Computed values

SiH2Cl2* → SiHCl2* + H* step on Co/Si-terminated CoSi(100) carrying 3.2 preadsorbed N,N'-dimethylacetamidinate (Me-amd) ligands per nm², 1.56 nm² cell, Me-amd: N,N'-dimethylacetamidinate by harmonic transition-state theory on optB88-vdW//rev-vdW-DF2 (remark: the same calculation in rev-vdW-DF2 missed its lab check on clean surfaces' barriers; the layer has a lower arrangement that the search missed; any barrier to entering the layer is left out; only an estimate, as no saddle converged) => log10 of the reactive uptake coefficient at 300 °C, excluding site blocking by the layer -0.9
CH2OH* → CHOH* + H* on Al/Ru-terminated RuAl(110) by harmonic transition-state theory on rev-vdW-DF2 (remark: this method missed its lab check on barriers) => log10(k_f/s⁻¹) at 200 °C 13.0, log10(k_f/s⁻¹) at 300 °C 13.0, log10(k_f/s⁻¹) at 400 °C 13.0, log10 k_b (s⁻¹ per site, unit coverages) at 300 °C 7.0